r2SCAN+rVV10 gives antipolar orthorhombic (Pbca) HfO2 with Al on 3.12% of the cation sites, Sc on 3.12% of the cation sites and compensating vacancies on 1.56% of the O sites (stress-free, one quasi-random Hf30AlScO63 cell) an effective coordination number of oxygen of 3.4 and a mean interatomic distance from O to its bonded neighbors of 2.119 Å.
ωB97M-V//ωB97X-D3(BJ) predicts that electron-impact cracking of CH2F2 gas to CHF2⁺ + H + 2e⁻ has a thermodynamic threshold energy at 0 K of 12.89 eV.
r2SCAN ΔSCF on r2SCAN+rVV10 geometries gives a C atom (bonded to 3 H and C; one of 2 alike) of intact adsorbed acetone on bare NiAl(110) (coverage 1.08 per nm²) (remark: its lab check passed, but had no case like this) a binding energy of the C 1s photoemission line (zero at the Fermi level, calibrated using one measured line) of 284.21 eV.
LC-ωPBE-D3(BJ)/SMD//B3LYP-D4 with no outer waters predicts that the aqueous conversion of [In(C2H4NO2)(H2O)4]²⁺ (octahedral, singlet, ligand bound by 1 amine N and 1 carboxyl O) to [In(C2H5NO2)(OH)(H2O)4]²⁺ (octahedral, singlet, ligand bound by 1 carboxyl O, protonated at amine N) (balanced by liquid water; ligand, in any protonation state: glycinate) (remark: not checked against measurements) has a ΔG° at 25 °C of 20.4 kJ/mol.
PBEsol + defect scattering theory gives a Zn atom occupying a Si lattice site in cubic cobalt monosilicide in P213 (remark: not checked against measurements; only the initial slope, as a whole at.% may add far less; may not be converged with the cell's size) a dilute-limit defect resistivity per at.% of 165 μΩ cm per at.%.
HSE06 on r2SCAN geometries predicts that a Zn atom (bonded to 4 O; 3.00 Å from the defect) at an O vacancy holding one H (charge +1; as H on metal; the missing O was bonded to 3 In; nearest metals In at 2.0 Å, In at 2.1 Å, In at 2.3 Å, Zn at 3.1 Å and In at 3.1 Å) in InGaZnO4 in the amorphous state (remark: such values missed their lab check; a learned potential made the glass) has a zinc-67 quadrupolar coupling C_Q of 27.8 MHz.
B2GP-PLYP-D3(BJ)//ωB97X-D3(BJ) predicts that the gas-phase dissociative ionization e⁻ + cyclopentanone → C5H7O (SMILES O=C1[CH]CCC1) + H⁺ + 2 e⁻ (remark: this method's mean absolute error is over its lab check's limit) has a thermodynamic threshold energy at 0 K of 17.40 eV.
r2SCAN+rVV10 gives antipolar orthorhombic Pbca HfO2 with a strontium cation fraction of 3.12% and a compensating oxygen-vacancy concentration of 1.56% of O sites (epitaxial constraint: polar phase (111), biaxial strain +2%, orientation of lowest energy for this phase, 1 SQS, Hf31SrO63) an effective coordination number of strontium of 6.6, a mean interatomic distance from Sr to its bonded neighbors of 2.485 Å, an effective coordination number of hafnium of 6.6, a mean interatomic distance from Hf to its bonded neighbors of 2.142 Å, an effective coordination number of oxygen of 3.3 and a mean interatomic distance from O to its bonded neighbors of 2.142 Å.
optB88-vdW//rev-vdW-DF2 gives CH3C(O)NCH_ads on copper (111) (remark: the same calculation in rev-vdW-DF2 missed its lab check) a formation energy (gas-phase reference states: CH4, NH3, H2O, H2) of 4.49 eV.
r2SCAN+rVV10 predicts that the reaction MoOF3* + H2 → MoHF3(OH)* on amorphous SiO2 with an OH density of 4.1 per nm², holding the product of O-H* + MoOF4 → O-MoOF3* + HF (simulation cell cross-section 1.45 nm²) (remark: one patch of a glass that a learned potential made; the slab has a lower form) has a r(H–O) for the bond formed, product structure of 0.96 Å and a r(Mo–H) for the bond formed, product structure of 1.65 Å.
r2SCAN+rVV10 gives a free-standing slab model of the anatase (I41/amd) TiO2 (001) surface containing 6 cation layers (bare slab subjected to a biaxial strain of +2%) (remark: not checked against measurements) a surface energy (mean of both faces, relative to the equally strained crystal) of 1.40 J/m² and a vacuum-level difference ΔE_vac between the two sides (absolute value) of 0.00 eV.
RPBE//rev-vdW-DF2 predicts that the reaction Co(EtCp)* → Co(cyclo[C(CHCH3)CHCHCHCH])* + H* on Si-terminated CoSi2(111) has a barrier height from the adsorbed reactant to the transition state of 1.16 eV.